DFT results

Ti4Ru [R-3m] by vdW-DF-cx => density of states within about 0.2 eV of the Fermi level 1.044 states/eV per atom
YScO4 [Cm], (010) slab, 5.3 Å film by GGA-PBEsol => ionization energy 4.02 eV
Rh2Al5 [P63/mmc], Ge substituting for Al (next to 6 Al and 6 Rh), 1 in 20 by mBEEF => density of states within about 0.4 eV of the Fermi level 0.218 states/eV per atom
Eu [P6_3/mmc], (0001) slab, 12.2 Å film by HSE => work function 2.78 eV; vs lab value: Eu (bcc, Im-3m): work function = 2.5 eV
CoNi2Cu [P4/mmm], (110) surface, 5.2 Å film by LDA => work function 4.84 eV
Li2BrI [Cm] by GGA-PBEsol => computed widest gap near the Fermi level 4.154 eV, computed gap between filled and empty levels 4.154 eV
Ba4PbAt4, (001)-oriented slab, about 11 Å thick (on the ordered crystal's own axes), with I for the outermost At by GGA-PBEsol => ionization energy 3.18 eV
Y4N2S2Se [C2/m] by AM05 => hole mass (harmonic mean over directions) 0.610 m_e